Calculated properties

vdW-DF3-opt1 run on C3BrN (space group No. 11) (remark: doubtful: it relaxed to a cell whose proportions differ from the given one's by over 8%) finished: cell volume per atom = 17.6 A^3/atom
DFT-PBEsol run on ScAlN2 (space group No. 59), -1.5% strain applied along the [100] axis finished: cell volume per atom = 9.7 A^3/atom
vdW-DF2 run on BaHOBr (space group P63mc), on the lattice of SrHOBr (remark: without LO-TO splitting) finished: top zone-centre optical mode = 3508 1/cm
DFT-PBEsol run on Hf2TaAlC4 (space group No. 47) finished: E_form = -0.55 eV atom⁻¹
DFT-PBEsol run on Tl5Cl2Br3 (space group No. 12) finished: B0 = 22 GPa
SevenNet-l3i5 (machine-learned potential) run on hafnium germanate (HfGeO4) (space group No. 88), -1.2% equibiaxial strain in (001) finished: strain energy = 4.163 meV per atom, average in-plane stress (σxx + σyy)/2 (tensile > 0) = -5.297 GPa
DFT (LDA) run on zircon-type bismuth vanadate finished: calculated E_gap = 2.31 eV
DFT-r2SCAN run on In2GaP2Sb (space group I-4m2), at 0.5 GPa (remark: without LO-TO splitting) finished: top zone-centre optical mode = 320 1/cm
DFT-r2SCAN run on Ca2N2S (space group No. 15) finished: cell parameter a = 13.71 Å, lattice parameter b = 3.924 Å, lattice parameter c = 6.732 Å, density = 2.676 g/cm³, average nearest-neighbor distance = 1.992 Å, conventional-cell β = 106.0 degrees
DFT-HSE06 run on VNi2 (space group No. 63) finished: net spin moment = 0.44 μB per atom
TASK run on TlCdFBr2 (space group No. 11), +1% equibiaxial strain in (001) finished: calculated Eg (direct) = 4.926 eV
DD-RSH-CAM run on TiP2O6F2 (space group No. 164) finished: calculated E_gap = 6.72 eV